First-principles data

Hf₂N₂S in P6₃/mmc, at 300 K | DFT (r2SCAN) | lattice thermal conductivity within one 100 nm grain (a) 14 W/(m K) | lattice thermal conductivity within one 100 nm grain (b) 14 W/(m K) | lattice thermal conductivity within one 100 nm grain (c) 5.3 W/(m K)
Ba3(BO3)P in P63/mmc, at 300 K | DFT (r2SCAN) | lattice thermal conductivity within one 100 nm grain (a) 1.4 W/(m K) | lattice thermal conductivity within one 100 nm grain (b) 1.4 W/(m K) | lattice thermal conductivity within one 100 nm grain (c) 0.99 W/(m K)
YGaO3 in C2/c, at 600 K | DFT (r2SCAN) | lattice thermal conductivity within one 100 nm grain (a) 2.3 W/(m K) | lattice thermal conductivity within one 100 nm grain (b) 2.0 W/(m K) | lattice thermal conductivity within one 100 nm grain (c) 3.0 W/(m K)
Ag₃VSe₃S in R3m, at 300 K | r²SCAN+rVV10 | lattice thermal conductivity within one 100 nm grain (a) 0.72 W/(m K) | lattice thermal conductivity within one 100 nm grain (b) 0.72 W/(m K) | lattice thermal conductivity within one 100 nm grain (c) 0.88 W/(m K)
MgAlCrO₄ in Imma, at 600 K | r²SCAN+U | lattice thermal conductivity within one 100 nm grain (a) 11 W/(m K) | lattice thermal conductivity within one 100 nm grain (b) 11 W/(m K) | lattice thermal conductivity within one 100 nm grain (c) 11 W/(m K)
GaCr₃TiSe₈ in R3m, at 600 K | DFT (r2SCAN) | lattice thermal conductivity within one 100 nm grain (a) 2.4 W/(m K) | lattice thermal conductivity within one 100 nm grain (b) 2.4 W/(m K) | lattice thermal conductivity within one 100 nm grain (c) 2.2 W/(m K)
RbGa3 in I-4m2, at 300 K | DFT (r2SCAN) | lattice thermal conductivity within one 100 nm grain (a) 1.1 W/(m K) | lattice thermal conductivity within one 100 nm grain (b) 1.1 W/(m K) | lattice thermal conductivity within one 100 nm grain (c) 1.2 W/(m K)
Dy₃CuSiS₇ in P6₃, at 300 K | DFT (r2SCAN) | lattice thermal conductivity within one 100 nm grain (a) 1.2 W/(m K) | lattice thermal conductivity within one 100 nm grain (b) 1.2 W/(m K) | lattice thermal conductivity within one 100 nm grain (c) 1.8 W/(m K)
Ca₃Se₂S in P3̄m1, at 300 K | r²SCAN+rVV10 | lattice thermal conductivity within one 100 nm grain (a) 6.8 W/(m K) | lattice thermal conductivity within one 100 nm grain (b) 6.8 W/(m K) | lattice thermal conductivity within one 100 nm grain (c) 5.1 W/(m K)
NdFe3(BO3)4 in R32, at 600 K | r²SCAN+U | lattice thermal conductivity within one 100 nm grain (a) 2.1 W/(m K) | lattice thermal conductivity within one 100 nm grain (b) 2.1 W/(m K) | lattice thermal conductivity within one 100 nm grain (c) 1.8 W/(m K)
Sr₂GeAsN in P2₁/m, at 300 K | DFT (r2SCAN) | lattice thermal conductivity within one 100 nm grain (a) 1.7 W/(m K) | lattice thermal conductivity within one 100 nm grain (b) 2.6 W/(m K) | lattice thermal conductivity within one 100 nm grain (c) 1.6 W/(m K)
pseudowollastonite-type BaGeO₃ in C2/c, at 600 K | DFT (r2SCAN) | lattice thermal conductivity within one 100 nm grain (a) 0.97 W/(m K) | lattice thermal conductivity within one 100 nm grain (b) 0.94 W/(m K) | lattice thermal conductivity within one 100 nm grain (c) 1.4 W/(m K)